Calculated properties

formula; space group; system; functional; remark; result
Nb2MoO8; Cmm2, orthorhombic; lattice parameters set to V2MoO8 values; HSE06; -; "computed direct gap E_g,dir 3.224 eV; hole effective mass (harmonic mean over directions) 1.976 m_0; median photon energy hν for optical transitions 7.706 eV"
C2H4O2SSe; Pc, monoclinic; -; LDA; -; computed E_gap 2.88 eV
La6BiSe8; Fm-3m; -; PET-OMat-S (machine-learned potential); without LO-TO splitting; ω_max(Γ) 179 cm^-1
ZnMg2S2Se; C2; -; PBEsol; -; "speed of sound (shear waves, polycrystal) 3.219 km/s; θ_D^el 402.9 K"